DFT results

HfTiRh (P4/mmm) | DFT-r2SCAN | average Bader volume of Hf 17.4 Å3 | average Bader volume of Ti 11.8 Å3 | average Bader volume of Rh 21.6 Å3
intermetallic Sc₃Fe₇Ga₂ (R3̄m) | DFT-r2SCAN | average Bader volume of Sc 11.4 Å3 | average Bader volume of Fe 15.7 Å3 | average Bader volume of Ga 16.0 Å3
intermetallic ScPd₁₂Bi₃ (P4/mmm) | DFT-r2SCAN | average Bader volume of Sc 10.0 Å3 | average Bader volume of Pd 16.9 Å3 | average Bader volume of Bi 18.7 Å3
Ni2PtZn (I-4m2) | DFT-r2SCAN | average Bader volume of Ni 10.9 Å3 | average Bader volume of Pt 17.8 Å3 | average Bader volume of Zn 10.2 Å3
Sr7Cu44As23 (Fm-3m) | DFT-r2SCAN | average Bader volume of Sr 17.7 Å3 | average Bader volume of Cu 12.6 Å3 | average Bader volume of As 20.8 Å3
intermetallic TaNbZn (Cmmm) | DFT-r2SCAN | average Bader volume of Ta 17.3 Å3 | average Bader volume of Nb 16.8 Å3 | average Bader volume of Zn 15.7 Å3
Mg2MnPd3 (C2/m) | DFT-r2SCAN | average Bader volume of Mg 5.4 Å3 | average Bader volume of Mn 12.4 Å3 | average Bader volume of Pd 23.1 Å3
KNbO(SeO3)2 (Cmc21) | r2SCAN+rVV10 | average Bader volume of K 19.4 Å3 | average Bader volume of Nb 9.1 Å3 | average Bader volume of Se 14.1 Å3 | average Bader volume of O 15.0 Å3
K2Sr2USe6 (C2/m) | r2SCAN+rVV10 | average Bader volume of K 22.5 Å3 | average Bader volume of Sr 19.6 Å3 | average Bader volume of U 18.8 Å3 | average Bader volume of Se 41.8 Å3
tantalum nickel antimonide Ta₃Ni₅Sb₅ (C2) | DFT-r2SCAN | average Bader volume of Ta 15.2 Å3 | average Bader volume of Ni 15.6 Å3 | average Bader volume of Sb 26.0 Å3
K3LiU2S6 (C2/m) | r2SCAN+rVV10 | average Bader volume of K 20.8 Å3 | average Bader volume of Li 4.3 Å3 | average Bader volume of U 19.7 Å3 | average Bader volume of S 33.3 Å3
BaCoGa3 (Pm-3m) | DFT-r2SCAN | average Bader volume of Ba 25.6 Å3 | average Bader volume of Co 15.0 Å3 | average Bader volume of Ga 20.6 Å3